DFT results

Within MACE-MPA-0 (machine-learned potential), Si substituting for Bi (next to 6 Cu) in AuCu5Sn4Bi2 [P3m1] (1 in 6) is found to have a substitution energy of 0.19 eV.
Within r2SCAN, a substitutional Cu dopant (Cu_W) (12-fold site) in A15 wolfram (substitution level 1/32) is found to have a lattice parameter a of 5.038 angstrom, an average distance from the impurity site to the 12 nearest atoms of 2.792 angstrom and a ΔV/V (per-atom volumes) of -0.965 %.